First-principles data

GGA-PBEsol run on orthorhombic B7N2P3As2 (Imm2, no. 44) finished: energy of formation = -0.15 eV/atom